Calculated properties

* ZrO (C2/m), (010) surface: DFT (r2SCAN) WF 2.52 eV
* MnVO3 (Cc, no. 9): r²SCAN+U density ρ 4.92 g cm⁻³, E_compound − E_competing phases 63 meV/atom
* Tb5P2S3 (Immm, no. 71): DFT (r2SCAN) shear modulus 63 GPa, Young's modulus (Y) 155 GPa
* RhSnSbO6 (Pc, no. 7): DFT (r2SCAN) phonon thermal conductivity κph in the direction where it is highest, from the Boltzmann equation with r2SCAN at room temperature 24.65 W/(m·K)
* ZnGa4Se5 (P-3m1): HSE06+D3 calculated lowest direct bandgap 1.55 eV, calculated SOC-corrected band gap 1.52 eV, density ρ 5.23 g cm⁻³, E_compound − E_competing phases 47 meV/atom
* GdNbO3 (Pca21, no. 29), (111) surface plane: DFT (r2SCAN) (remark: may be polar) surface energy 1.56 J/m2
* HgAlAsTe (Pmm2): r²SCANh calculated band gap Eg 1.10 eV
* MgHf2N3 (P63/mmc): DFT (r2SCAN) net magnetic moment μ 0.00 μB/atom